DFT results

At the DFT (r2SCAN) level, MoSiC2 (R3m) shows a density of 5.331 g/cm³, a mean distance to the nearest neighbour of 1.931 Å, a lattice constant a of 3.109 Å, a lattice constant c of 66.10 Å and a mean distance from the Mo site to its 4 nearest neighbours of 2.038 Å.
At the BLYP level, LaMnSi (P4/nmm) (remark: doubtful: it includes the strain energy of another functional's geometry) shows an energy of formation of -0.4 eV/atom.